First-principles data

With LAK on r2SCAN geometries, we obtain for a Zn atom (bonded to 3 O; to 4 O without the defect; 2.38 Å from the defect) at an O vacancy holding one H (charge +1; as H on metal; the missing O was bonded to 1 Ga and 3 Zn; nearest metals Ga at 1.7 Å, Zn at 2.1 Å, Zn at 2.4 Å, Zn at 2.8 Å and Zn at 3.3 Å) in amorphous mixed oxide of indium, gallium and zinc in the atomic proportions 1:3:6 (remark: such values missed their lab check; a learned potential made the glass) a ⁶⁷Zn quadrupole coupling constant (C_Q) of 57.1 MHz. Calculations on a Zn atom (bonded to 4 O at 1.90 to 1.98 Å) in amorphous In-Zn mixed oxide with a molar In-to-Zn ratio of 1:5 (defect-free, quenched sample 1) with r2SCAN meta-GGA (remark: such values missed their lab check; a learned potential made the glass) yield a ⁶⁷Zn quadrupole coupling constant (C_Q) of 16.9 MHz and a quadrupole asymmetry parameter η of 0.66.